DFT results

## Ag₂Au₃In₂ [No. 2]
PET-MAD-S 1.6 (machine-learned potential) results
cell volume per atom: 18.8 Å3/atom

## CrMn₆Mo₃V₂ [No. 107]
PBEsol results
cell volume per atom: 12.1 Å3/atom